Formula & Symmetry & Case & Functional & Result \\
\hline
CdAl4As4S & R3m & - & DD-RSH-CAM with spin-orbit coupling & calculated DD-RSH-CAM minimum direct gap minus fundamental gap 0.17 eV \\
CuCdAlTe$_{3}$ & C222$_{1}$ & temperature: 300 & Boltzmann equation in the hybrid HSE06 & directionally averaged HSE06 κ$_{L}$ at room temperature 4.28 W/m·K; κ$_{L}$ along the lowest-κ direction at room temperature (HSE06, BTE) 3.86 W/m·K; lattice thermal conductivity anisotropy ratio κ$_{max}$/κ$_{min}$ at room temperature (BTE, HSE06) 1.21; average phonon linewidth-to-frequency ratio at room temperature from the Boltzmann transport equation with HSE06 1.37 %; off-diagonal fraction κ$_{OD}$/κ$_{L}$ at room temperature from phonon Boltzmann transport at the HSE06 level 2.14 % \\
Cu$_{2}$ZnSiSeS$_{3}$ & Cm & - & Boltzmann equation in r²SCAN & r2SCAN BTE coherent share of κ$_{lat}$ at room temperature 1.70 %; κ$_{L}$,max/κ$_{L}$,min (r2SCAN, 300 K) 1.15; lattice thermal conductivity along the least conductive direction at room temperature (r2SCAN) 6.47 W/m·K; mean relative phonon linewidth at room temperature (r2SCAN) 2.5 %; κ$_{l}$,avg (300 K, phonon BTE, r2SCAN) 6.82 W/m·K \\
Na$_{2}$Sn$_{4}$O$_{9}$ & P-3c1 & - & r²SCAN+rVV10 & G 68 GPa; elastic modulus 175 GPa \\